When TiAl2SrO6 (space group I-42m) is calculated with PBEsol, the calculated density is 4.810 g/cm^3, the mean nearest-neighbour distance is 1.958 angstrom, the a-axis length is 5.184 angstrom, the c is 7.333 angstrom and the ⟨d⟩ from the Ti site to its 4 NNs is 1.989 angstrom.
We ran PBE on Al2CoNi (space group P4/mmm) and found that its calculated density is 5.962 g/cm^3, its mean nearest-neighbour distance is 2.488 angstrom, its a-axis length is 2.898 angstrom and its ⟨d⟩ from the Al site to its 14 NNs is 2.660 angstrom.
We ran rVV10 on Pb2TeSe (space group Pmc21) and found that its calculated density is 7.694 g/cm^3, its mean nearest-neighbour distance is 3.084 angstrom, its a-axis length is 4.545 angstrom, its lattice constant b is 4.546 angstrom, its c is 12.97 angstrom and its ⟨d⟩ from the Pb site to its 3 NNs is 3.163 angstrom.
When Ti2B (space group Fd-3m) is calculated with PBEsol, the calculated density is 4.180 g/cm^3, the mean nearest-neighbour distance is 2.178 angstrom, the a-axis length is 8.782 angstrom and the ⟨d⟩ from the B site to its 6 NNs is 2.178 angstrom.
We ran PBEsol on Sn2Au3Ni3 (space group Amm2) and found that its calculated density is 13.42 g/cm^3, its mean nearest-neighbour distance is 2.670 angstrom, its a-axis length is 4.479 angstrom, its lattice constant b is 5.754 angstrom, its c is 9.646 angstrom and its ⟨d⟩ from the Au site to its 12 NNs is 2.816 angstrom.
When WPbK2F12 (space group Cmmm) is calculated with LDA, the calculated density is 4.524 g/cm^3, the mean nearest-neighbour distance is 2.005 angstrom, the a-axis length is 7.252 angstrom, the lattice constant b is 7.668 angstrom, the c is 9.204 angstrom and the ⟨d⟩ from the Pb site to its 6 NNs is 2.057 angstrom.
We ran rev-vdW-DF2 on InGaBN3 (space group Cmcm) and found that its calculated density is 5.655 g/cm^3, its mean nearest-neighbour distance is 1.707 angstrom, its a-axis length is 3.001 angstrom, its lattice constant b is 16.99 angstrom, its c is 5.467 angstrom and its ⟨d⟩ from the In site to its 3 NNs is 2.041 angstrom.
We ran PBEsol on LuYCe2O6 (space group P3m1) and found that its calculated density is 7.687 g/cm^3, its mean nearest-neighbour distance is 2.271 angstrom, its a-axis length is 3.697 angstrom, its c is 11.68 angstrom and its ⟨d⟩ from the Ce site to its 7 NNs is 2.420 angstrom.
We ran r2SCAN on skutterudite Ru4LaP12 (-0.5% uniaxial strain along [001]) and found that its calculated density is 5.765 g/cm^3, its mean nearest-neighbour distance is 2.353 angstrom, its smallest first-neighbour distance of ruthenium is 2.358 angstrom, its largest Ru–ligand distance in the first coordination shell is 2.364 angstrom and its mean lateral strain ε_lat is 0.125 %.
We ran r2SCAN on ordered Ga0.5In0.5BAs2 (space group P4/mmm) and found that its calculated density is 6.021 g/cm^3, its mean nearest-neighbour distance is 2.490 angstrom, its a-axis length is 3.679 angstrom, its c is 10.31 angstrom and its ⟨d⟩ from the B site to its 6 NNs is 2.593 angstrom.
When ordered TlGaSe1.5Te0.25S0.25 (space group Amm2) is calculated with PBE, the calculated density is 6.439 g/cm^3, the mean nearest-neighbour distance is 2.654 angstrom, the a-axis length is 6.543 angstrom, the lattice constant b is 11.66 angstrom, the c is 11.69 angstrom and the ⟨d⟩ from the Tl site to its 10 NNs is 3.462 angstrom.
When K2NaCl3 (space group P-3m1) (P-3m1 order with 17% unlike pairs) is calculated with PBE, the calculated density is 1.974 g/cm^3, the mean nearest-neighbour distance is 3.062 angstrom, the a-axis length is 4.338 angstrom and the c is 21.43 angstrom.
We ran PBE on ScNaK2F6 (space group P4/mmm) (P4/mmm order with 67% unlike pairs) and found that its calculated density is 2.688 g/cm^3 and its mean nearest-neighbour distance is 2.244 angstrom.
When AlCr4CuTe8 (space group F-43m) (-1.2% uniaxial strain along [110]) is calculated with PBE, the calculated density is 5.979 g/cm^3, the mean nearest-neighbour distance is 2.658 angstrom, the smallest first-neighbour distance of copper is 2.619 angstrom, the largest Cu–ligand distance in the first coordination shell is 2.619 angstrom and the mean lateral strain ε_lat is 0.387 %.
We ran PBEsol on Sn2Ba3Te7 (space group I4/mmm) and found that its calculated density is 5.896 g/cm^3, its mean nearest-neighbour distance is 3.014 angstrom, its a-axis length is 5.573 angstrom, its c is 27.97 angstrom and its ⟨d⟩ from the Sn site to its 6 NNs is 2.913 angstrom.
When In2PAs (space group P3m1) is calculated with PBEsol, the calculated density is 5.203 g/cm^3, the mean nearest-neighbour distance is 2.572 angstrom, the a-axis length is 4.222 angstrom, the c is 6.938 angstrom and the ⟨d⟩ from the In site to its 4 NNs is 2.591 angstrom.